CsKH2Br4 (space group I422, tetragonal) | OFR2 | ΔE_f -1.20 eV atom⁻¹
Cs2Pd2PtSe4 (space group Fmmm, orthorhombic), biaxial ε_∥ = +0.75%, (010) plane | MACE-MPA-0 (machine-learned potential) | E_strain 0.251 meV per atom | half-trace of the in-plane stress tensor (compression negative) 0.175 GPa